First-principles data

| crystal | symmetry | case | functional | remark | specific surface energy [J/m²] |
|---|---|---|---|---|---|
| ScCr2Te4 | C2/m | (110) surface, 11.3 Å film | DFT (r2SCAN) | - | 0.57 |
| Ag4MgPd5(101) slab | P4/mmm | 6.2 Å film | EAM (force field) | - | 1.24 |
| MgVO3 | Cmcm | (010) surface, 20.3 Å film | MS1 | doubtful: it includes the strain energy of another functional's geometry | 0.91 |
| PtSi2Y3Zn3(10-10) slab | P-62m | 5.9 Å film | DFT (r2SCAN) | - | 1.49 |